Within DFT-PBEsol, Zn6S2TeSe3 (space group P1) (+1.5% uniaxial strain along [001], other dimensions held) is found to have an energy relative to the unstrained cell of 1.715 meV/atom and a uniaxial stress, positive in tension of 1.646 GPa.